Simulation summary

Re (P6$_3$/mmc), (0001) intrinsic stacking fault with ...ABABCACA... stacking, biaxially compressed by 2% in the plane by r2SCAN meta-GGA (remark: rough) -> expansion normal to the fault plane 0.01 Å